DFT results

* PbIn32Sn8S31 (P1): HSEsol ΔE$_f$ -0.56 eV/atom
* HfZr$_3$I$_4$F$_{12}$ (C2/m): r2SCAN ΔE$_f$ -3.28 eV/atom